DFT results

At the DFT (r2SCAN) level, the (101̄4) surface plane of rhombohedral CdK₄P₂ (#166) shows a surface energy per unit area of 0.3 J/m^2.
At the DFT (r2SCAN) level, the (112) surface plane of tetragonal AlV₆Ge (#123) shows a surface energy per unit area of 2.2 J/m^2.
At the DFT (r2SCAN) level, the (105) surface of YCo2Ge2 (I4/mmm) shows a surface energy per unit area of 1.4 J/m^2.
At the DFT-PBEsol level, the (112̄2) surface plane of hexagonal Nb₂Ba₄O₉ (#189) (remark: may be polar) shows a surface energy per unit area of 0.7 J/m^2.
At the DFT (r2SCAN) level, the (010) surface of MnFe6Si (Cmmm) shows a surface energy per unit area of 2.5 J/m^2.
According to DFT (r2SCAN), the (221) surface plane of cubic Pd₃YS₄ (#223) has a surface energy per unit area of 0.8 J/m^2.
According to DFT (r2SCAN), the (111) surface plane of tetragonal ZrSr₂O₄ (#138) has a surface energy per unit area of 1.1 J/m^2.
According to DFT (r2SCAN), the (11-22) surface of BiAlTeO6 (P312) has a surface energy per unit area of 1.0 J/m^2.
At the DFT (r2SCAN) level, the (102) surface plane of tetragonal BeCu₂GeSe₄ (#121) shows a surface energy per unit area of 0.5 J/m^2.
According to DFT (r2SCAN), the (101̄) surface plane of monoclinic SrSnP₂O₈ (#15) has a surface energy per unit area of 0.9 J/m^2.
At the r2SCAN+rVV10 level, the (101̄7) surface plane of rhombohedral sodium indate (#166) shows a surface energy per unit area of 1.1 J/m^2.
According to DFT (r2SCAN), the (331) surface of Sr (Fm-3m) has a surface energy per unit area of 0.4 J/m^2.
At the DFT (LDA) level, the (210) surface plane of cubic PbTi₃C (#221) shows a surface energy per unit area of 2.3 J/m^2.
At the DFT (r2SCAN) level, the (110) surface plane of orthorhombic K₂SiAs₂ (#72) shows a surface energy per unit area of 0.2 J/m^2.
At the DFT (r2SCAN) level, the (310) surface plane of wurtzite-derived zinc antimony nitride shows a surface energy per unit area of 1.6 J/m^2.
At the DFT (r2SCAN) level, the (011) surface plane of orthorhombic InCuTeS (#24) shows a surface energy per unit area of 0.3 J/m^2.
At the DFT (r2SCAN) level, the (311) surface plane of cubic lead diselenide (#227) shows a surface energy per unit area of 0.0 J/m^2.
According to r2SCAN+U, the (001) surface of BiMnInO5 (Pbam) has a surface energy per unit area of 0.8 J/m^2.
At the DFT (r2SCAN) level, the (110) surface of Co9Si4B2 (I-42m) shows a surface energy per unit area of 2.4 J/m^2.
According to DFT (r2SCAN), the (131) surface plane of monoclinic BeY₆Se₅ (#12) has a surface energy per unit area of 0.7 J/m^2.
According to DFT (r2SCAN), the (001) surface plane of orthorhombic Al₁₀Ru₂La (#63) has a surface energy per unit area of 1.4 J/m^2.
According to DFT (r2SCAN), the (210) surface plane of cubic CuRhV₆ (#200) has a surface energy per unit area of 2.9 J/m^2.
At the DFT (r2SCAN) level, the (011) surface plane of orthorhombic Rh₈Sr₃B₆ (#69) shows a surface energy per unit area of 1.6 J/m^2.
At the DFT (r2SCAN) level, the (010) surface of Pd2Zn (Pnma) shows a surface energy per unit area of 1.5 J/m^2.